Calculated properties

Crystal; Space group; Method; Remark; Mixing enthalpy with respect to P4/mmm CoPd₂Al₃ and P4/mmm RuPd₂Al₃ [meV per atom]
CoRuPd4Al6; I4/mmm; hybrid DFT (HSE06); doubtful: the cell and its end members may not have kept one structure; 34.35